DFT results

Compound & Space group & System & Method & Result \\
\hline
VOF & P41212, #92 & (001) face, 12.1 Å thin film & HSE06 & max. atomic spin moment m_s 1.652 μ_B \\
PtNiC6N6 & Fm-3m, #225 & - & PBEsol+SOC & max. atomic spin moment m_s 1.573 μ_B; magnitude of the largest atomic orbital magnetic moment 0.113 μ_B \\